Calculated properties

## NH$_{2}$/OH/NH-terminated a-Si$_{2}$N$_{2}$O (1.7, 3.4 and 3.4 groups/nm², respectively), etch step (*N)(*O)2SiF + H2O(g) → (*O)2SiF(OH) + *NH (H2O breaking the Si-N back bond), reacting Si with initial Si–F 1.59 Å, Si–O 1.62 and 1.62 Å and Si–N 1.70 Å, 1.70 Å bond cleaved, 1.18 nm² supercell
r2SCAN+rVV10 results
remark: its edge-sharing tetrahedra may be unusually reactive; one patch of a glass that a learned potential made; one site of one small amorphous model; the path runs on past a lower adduct; the surface is metastable, as it has a lower form
ΔZPE_rxn (separated reactants → product): 0.09 eV

## bare W(110), surface W atom (bonded to H and 10 W, and to 2 C of the adsorbate; 0.1 Å above the adsorbate-free surface's top heavy atom) beside intact adsorbed (2,4-dimethylpentadienyl)(ethylcyclopentadienyl)ruthenium, coverage 0.88 per nm²
RPBE ΔSCF on r2SCAN+rVV10 geometries results
remark: its lab check passed, but had no case like this; partly dissociated, with a bond stretched by over 18%
E$_{B}$(W 4f7/2) (E$_{F}$ = 0, calibrated to one experimental line): 31.46 eV
W 4f7/2 binding energy shift relative to the substrate peak: 0.07 eV

## m-hafnium oxide, Ti–Mg complex (TiHf–MgHf), M$_{tot}$ = 0 μ_B at q = 0, M$_{tot}$ = 1 μ_B at q = -1, metastable state at q = 0
DD-r2SCAN results
remark: may be a broken-symmetry spin state; one charge is never the lowest (negative U); the host also self-traps holes; such values missed their lab check
Franck-Condon photoionization energy for hole release from charge 0: 2.31 eV

## reaction PtCl2(CO)2* → PtCl2(CO)* + CO* on Si-terminated PtSi(011) (axes b < a < c) precovered with 3.8 N(CH3)2 per nm², 1.58 nm² surface supercell
optB88-vdW//rev-vdW-DF2 results
remark: the same calculation in rev-vdW-DF2 missed its lab check on clean surfaces' barriers; any barrier to entering the layer is left out; DFT didn't follow the whole path
energy of the activated complex relative to the reactant in the gas phase: -0.66 eV

## gas-phase reaction WF6 + Si(OH)(OSiH3)3 → W(OH)F5 + SiF(OSiH3)3, second reactant: a molecular model of a lone silanol; surface modeled: silica
transition-state theory with Eckart tunneling on PBE0-D3(BJ)//ωB97X-D3(BJ) results
remark: not checked against measurements; a lower saddle may exist
common logarithm of the high-pressure limiting rate coefficient in cm³ molecule⁻¹ s⁻¹ at 100 °C: -26.2
common logarithm of the high-pressure limiting rate coefficient in cm³ molecule⁻¹ s⁻¹ at 200 °C: -24.2
common logarithm of the high-pressure limiting rate coefficient in cm³ molecule⁻¹ s⁻¹ at 300 °C: -22.9
common logarithm of the high-pressure limiting rate coefficient in cm³ molecule⁻¹ s⁻¹ at 400 °C: -22.0

## bare, unpassivated (10$\bar{1}$0) AlN, O atom (in C6O5W; bonded to C; 5.2 Å above the adsorbate-free surface's top heavy atom; one of 2 alike) of reacted W(CO)6 (split into C6O5W (on Al and N) and O (on Al)), coverage = 1.08/nm2
r2SCAN ΔSCF on r2SCAN+rVV10 geometries results
remark: its lab check passed, but had no case like this; other products may be lower
O 1s binding energy (referenced to the vacuum level of the adsorbate-free surface, calibrated to one measured line): 537.92 eV

## α-quartz SiO$_{2}$(0001) with a geminal silanol surface concentration of 9.7 × 10¹⁴ cm⁻², In atom (in C2H6In; bonded to 2 C, and to 2 O of the surface) of the adsorbed product of the step O-H* + InMe3 → O-InMe2* + CH4, coverage = 0.70/nm2
PBEsol ΔSCF on r2SCAN+rVV10 geometries results
remark: its lab check passed, but had no case like this; its calibration, in a metal, may not carry over; the product may have lower forms
In 3d5/2 binding energy (referenced to the vacuum level of the adsorbate-free surface, calibrated to one measured line): 450.46 eV

## TaSi$_{2}$ (tantalum disilicide) (P6$_{2}$22), freestanding 0.78-nm-thick (10$\bar{1}$0)-oriented thin film, atomic layers: 11, termination: Si on both faces, as-cut spacing to next Si layer: 0.66 Å
RPBE on rescaled r2SCAN geometries results
density of states at the Fermi level: 0.437 states/(eV atom)

## NH$_{2}$/NH-terminated β-Si$_{3}$N$_{4}$(10$\bar{1}$0) (4.5 NH$_{2}$/nm², 4.5 NH/nm²), etch step (*N)SiF3 + H2O(g) → *NH + SiF3(OH)(g) (H2O breaking the last Si-N back bond; once the site has reacted with 2 HF; the site also has a dative bond to *NH2), 1.32 nm² supercell
r2SCAN+rVV10 results
highest occupied energy level of the slab relative to vacuum after the reaction step and removal of any gaseous product: -4.80 eV
E$_{LUMO}$ of the reacted slab (E$_{vac}$ = 0, any gas product removed): -0.75 eV
change in outward dipole moment per cell after the reaction step and removal of any gaseous product, relative to the surface before the step: 0.22 e Å

## Mg monomer on monolayer MoTe$_{2}$, unreacted with the surface
r2SCAN+rVV10 results
remark: this method missed its lab check
energy released on adsorbing a free atom from vacuum (positive if exothermic): 0.35 eV

## H-transfer step from adsorbed RuO$_{3}$(OH) to the Ru(10$\bar{1}$1) surface, RuO$_{3}$(OH)* → RuO$_{4}$* + H*
harmonic transition-state theory on r2SCAN+rVV10//rev-vdW-DF2 results
remark: the same calculation in rev-vdW-DF2 missed its lab check on barriers; the barrier may be far too high, as the path may not begin at the reactant's lowest pose
base-10 logarithm of the per-site reverse rate constant in s⁻¹ at 300 °C and unit coverages: 0.4

## a 3-atom Fe cluster on Si(111), with one CH3 on each top Si atom, unreacted with the surface
PBEsol results
remark: the same calculation in r2SCAN+rVV10 missed its lab check; an atom lies within the surface; may include a change of the surface itself; the lowest form lies wholly beneath the top layer; the two forms lie at unlike depths, so it's no preference of shape; its magnetic state differs between methods; the flat form isn't level
flat-lying to heaped or upright conversion energy: 1.72 eV

## InGaZnO$_{4}$ (IGZO) (P2/m), Sn–Li complex (SnGa–LiZn), Ga and Zn ordered in rows, charge +1, spin 1/2, about C1 symmetry, nucleus: O with 2 Ga at 1.97 to 1.98 Å and 1 Li at 2.14 Å, with the most spin
HSE06 results
¹⁷O isotropic hyperfine coupling constant: -52.8 MHz
¹⁷O anisotropic HFCC A$_{aniso}$ (A∥ = A$_{iso}$ + 2A_aniso): -124 MHz
oxygen-17 quadrupole coupling constant (QCC): -12.5 MHz
asymmetry parameter of the electric-field-gradient (EFG) tensor: 0.43
spin density integrated over the atom's Voronoi cell: 0.814 electrons
PAW-sphere s spin population of the atom: 0.012 electrons

## polar orthorhombic (Pca21) HfO2 with Be on 3.12% of the cation sites and compensating vacancies on 1.56% of the O sites, (111) film at -2% biaxial strain, one quasi-random Hf31BeO63 cell, uniform polarization reversal with oxygen crossing the cation planes, through Pbcm
PBEsol results
remark: the same calculation in r2SCAN+rVV10 missed its lab check; real films switch at far lower fields
intrinsic coercive field for forward switching, from the steepest slope of the energy path: 22.4 MV/cm
ideal coercive field from the steepest point of the switching energy profile, backward: 17.5 MV/cm

## amorphous phase of In-Ga-Zn-O with 1:3:6 cation stoichiometry, In atom (neighbours O at 2.04, 2.08, 2.17, 2.20 and 2.25 Å; nearest metal Ga at 3.11 Å; 2.75 Å from the defect) at an O vacancy holding one H (charge 0; as H on metal; the missing O was bonded to 1 In, 2 Ga and 1 Zn; nearest metals Zn at 1.7 Å, Ga at 1.9 Å, Ga at 2.3 Å, In at 2.7 Å and Ga at 3.2 Å)
r2SCAN results
remark: a learned potential made the glass; it may ionize in a larger cell; this form is never the stable one in HSE06
integrated s spin density within the atom's PAW sphere: 0.006 electrons
p contribution to the atom's net spin in its projector augmented-wave (PAW) sphere: 0.001 electrons
n$_{d}$↑ − n$_{d}$↓ in the atom's PAW sphere: 0.000 electrons

## Ti(N(CH3)2)2Cl2 adsorbed on Si-terminated C49-TiSi2(021) (axes a < c < b)
detailed balance with unit sticking on rev-vdW-DF2 results
remark: this method missed its lab check on binding energies; some starts fell apart, so it may be short-lived
log10 k$_{des}$ (s⁻¹) at 200 °C: 4.0
log10 k$_{des}$ (s⁻¹) at 300 °C: 6.9
log10 k$_{des}$ (s⁻¹) at 400 °C: 8.9

## outward migration of fluorine at Rh(110), 1.6 F/nm², most stable site at 2.15–4.3 Å depth → most stable site at depth ≤ 2.15 Å
rev-vdW-DF2 + harmonic transition-state theory results
remark: not checked against measurements
decimal logarithm of the rate constant k in reciprocal seconds at 200 °C: 13.0
decimal logarithm of the rate constant k in reciprocal seconds at 300 °C: 13.0
decimal logarithm of the rate constant k in reciprocal seconds at 400 °C: 13.1

## amorphous Al2O3 on amorphous InGaZnO4, O vacancy with added N (charge +5; 3.5 Å into the amorphous InGaZnO4 from the interface; nearest its centre are N at 0.0 Å, O at 1.2 Å and O at 1.2 Å) in a stack
PBEsol on HSE06 geometries results
remark: atoms' shifts narrowly missed their lab check; one small model of the interface; includes a wider rearrangement of the stack; an unsure alignment; atoms move off their sites; the defect has rebonded away from its first site
change in initial-state O 1s binding energy caused by the defect at one atom 3.6 Å from its centre: 1.48 eV
defect-induced initial-state In 3d binding-energy shift for one atom 3.7 Å from the defect center (lower-valued of 2 site types at that distance): 0.68 eV
defect-induced initial-state In 3d binding-energy shift averaged over 2 atoms 3.7 Å from the defect center (higher-valued of 2 site types at that distance): 1.04 eV

## zb-GaN:Li,P with Li on 4.17% and P on 4.17% of cation sites, cell and ions relaxed to zero stress, single Ga$_{44}$Li$_{2}$P$_{2}$N$_{48}$ SQS cell
HSE06 on r2SCAN+rVV10 geometries results
remark: not checked against measurements
relative energy with respect to the wurtzite phase: 43.9 meV per formula unit

## gaseous TiF4(SMe2), name: (dimethyl sulfide)tetrafluorotitanium
G0W0@ωB97X-D3(BJ)//ωB97X-D3(BJ) results
remark: not checked against measurements
vertical ionization energy from occupied level 7 (counted from the HOMO, degenerate levels as one): 15.0 eV
vertical ionization energy from occupied level 8 (counted from the HOMO, degenerate levels as one): 15.3 eV
vertical ionization energy from occupied level 9 (counted from the HOMO, degenerate levels as one): 15.4 eV
vertical ionization energy from occupied level 10 (counted from the HOMO, degenerate levels as one): 15.5 eV
vertical ionization energy from occupied level 11 (counted from the HOMO, degenerate levels as one): 15.6 eV
vertical ionization energy from occupied level 12 (counted from the HOMO, degenerate levels as one): 16.0 eV

## O vacancy with 2 N in place of 2 O beside it near the interface of Al2O3 on GaN(0001), 0.8 Å into amorphous Al$_{2}$O$_{3}$ from interface 1 (Ga face, (0001), of GaN)
r2SCAN results
remark: one site in one model; a metastable level in HSE06; the glass itself may hold the carrier; involves a charge at which two N have bonded as N2 or its anion; the defect moves or rebonds away from this site; includes a wider rearrangement of the stack; the same calculation in HSE06 missed its lab check
E(+3/+2) − E$_{V}$, with E$_{V}$ of GaN: 0.78 eV
E(+2/+1) − E$_{V}$, with E$_{V}$ of GaN: 0.83 eV

## bare Cu(100), surface Cu atom (bonded to 8 Cu, and to Ti of the adsorbate; level with the adsorbate-free surface's top heavy atom; one of 3 alike) beside the adsorbed product of the step Ti(NMe2)4 → Ti(NMe2)3* + NMe2*, coverage 0.99 per nm²
r2SCAN+rVV10 results
remark: the product may have lower forms
d$_{min}$(Cu–Cu): 2.48 angstrom
largest bond length d(Cu–Cu): 2.57 angstrom
Cu–Ti bond length to the adsorbate: 2.71 angstrom

## amorphous phase of In-Ga-Zn-O with 1:4:1 cation stoichiometry, Ga atom (neighbours O at 1.81, 1.86 and 1.87 Å; H at 1.63 Å; nearest metal Ga at 2.95 Å; 1.63 Å from the defect) at an O vacancy holding one H (charge +1; as H on metal; the missing O was bonded to 3 Ga and 1 Zn; nearest metals Ga at 1.8 Å, Ga at 2.0 Å, Ga at 2.4 Å, Zn at 2.6 Å and Ga at 3.6 Å)
r2SCAN results
remark: such values missed their lab check; a learned potential made the glass
⁷¹Ga NMR quadrupolar coupling parameter C_Q: -18.1 MHz
EFG tensor asymmetry: 0.68

## GeTe (germanium telluride) (R3m), polar rhombohedral structure, in biaxial tension in (10-10), equal strains in the plane, free along its normal
r2SCAN results
remark: past the first instability in r2SCAN
ΔV/V$_{0}$ at 18% biaxial strain: 22.8 %
ΔV/V$_{0}$ at 20% biaxial strain: 24.8 %
ΔV/V$_{0}$ at 22% biaxial strain: 26.8 %